Computed values

N2H4 on the 0.25 ML hcp-O (2×2) precovered Ru(0001) surface, undissociated, 0.99 molecules/nm²
functional: vdW-DF2
shortest adsorbate–surface N–Ru distance: 2.29 Å